{"compound": "Mg-doped wurtzite ZnO with Mg on 50% of cation sites", "system": "single-domain (0001) epitaxial film, +2% biaxial strain, alloy modeled by one Zn24Mg24O48 SQS", "method": "r2SCAN+rVV10", "remark": "not checked against measurements", "piezoelectric constant e33 [C/m²]": 2.08, "piezoelectric constant e31 [C/m²]": -0.62, "piezoelectric constant e15 [C/m²]": -0.36, "piezoelectric constant e31,f of a clamped film [C/m²]": -2.41}
{"compound": "wurtzite Al0.67Sc0.33N with In on 8.33% of the cation sites", "system": "stress-free, one quasi-random Al28Sc16In4N48 cell, single domain", "method": "HSE06 hybrid DFT", "remark": "not checked against measurements", "piezoelectric constant e33 [C/m²]": 2.33, "piezoelectric constant e31 [C/m²]": -0.68, "piezoelectric constant e15 [C/m²]": -0.26, "piezoelectric constant e31,f of a clamped film [C/m²]": -2.11}
{"compound": "zinc- and silicon-codoped wurtzite AlN, with 16.7% and 16.7% of cation sites occupied, respectively", "system": "single-domain (0001) epitaxial film, 0% biaxial strain, alloy modeled by one Al32Zn8Si8N48 SQS", "method": "r2SCAN+rVV10", "remark": "not checked against measurements", "piezoelectric constant e33 [C/m²]": 1.19, "piezoelectric constant e31 [C/m²]": -0.52, "piezoelectric constant e15 [C/m²]": -0.31, "piezoelectric constant e31,f of a clamped film [C/m²]": -0.85}
{"compound": "wurtzite GaN with Sr on 12.5% of the cation sites and Ti on 12.5% of the cation sites", "system": "stress-free, one quasi-random Ga36Sr6Ti6N48 cell, single domain", "method": "r2SCAN+rVV10", "remark": "not checked against measurements", "piezoelectric constant e33 [C/m²]": 0.87, "piezoelectric constant e31 [C/m²]": -0.29, "piezoelectric constant e15 [C/m²]": -0.29, "piezoelectric constant e31,f of a clamped film [C/m²]": -0.62}
{"compound": "polar o-HfO2 co-doped on the cation sublattice with La (12.5%) and W (6.25%)", "system": "cell and ions relaxed to zero stress, single Hf26La4W2O64 SQS cell, single-domain state, 1 along the long axis, 3 along P measured from the fluorite phase", "method": "DFT-LDA", "remark": "not checked against measurements", "piezoelectric constant e33 [C/m²]": -1.80, "piezoelectric constant e31 [C/m²]": -1.65, "piezoelectric constant e32 [C/m²]": -1.23, "piezoelectric constant e15 [C/m²]": -0.12, "piezoelectric constant e24 [C/m²]": 0.71}
{"compound": "polar orthorhombic (Pca21) HfO2 with Ca on 6.25% of the cation sites and compensating vacancies on 3.12% of the O sites", "system": "(001) film at -2% biaxial strain, one quasi-random Hf30Ca2O62 cell, single domain, axis 1 the long one and 3 along the polarization as counted from fluorite", "method": "DFT-LDA", "remark": "not checked against measurements", "piezoelectric constant e33 [C/m²]": -0.79, "piezoelectric constant e31 [C/m²]": -0.18, "piezoelectric constant e32 [C/m²]": -1.49, "piezoelectric constant e15 [C/m²]": 0.11, "piezoelectric constant e24 [C/m²]": 0.73}
{"compound": "titanium-doped ZrO2 in the polar Pca2_1 phase, Ti on 6.25% of cation sites", "system": "(001)-oriented film, ε = -1% (biaxial), one Zr30Ti2O64 special quasirandom structure, monodomain, x1 along the long cell axis, x3 along P referenced to fluorite", "method": "r2SCAN+rVV10", "remark": "not checked against measurements", "piezoelectric constant e33 [C/m²]": -1.53, "piezoelectric constant e31 [C/m²]": -1.86, "piezoelectric constant e32 [C/m²]": -2.26, "piezoelectric constant e15 [C/m²]": -0.28, "piezoelectric constant e24 [C/m²]": 0.82}
{"compound": "magnesium- and tungsten-codoped wurtzite GaN, with 25% and 8.33% of cation sites occupied, respectively", "system": "zero external stress, random alloy modelled by one Ga32Mg12W4N48 SQS, no domain walls", "method": "HSE06 hybrid DFT", "remark": "not checked against measurements", "piezoelectric constant e33 [C/m²]": 0.91, "piezoelectric constant e31 [C/m²]": -0.32, "piezoelectric constant e15 [C/m²]": -0.22, "piezoelectric constant e31,f of a clamped film [C/m²]": -0.62}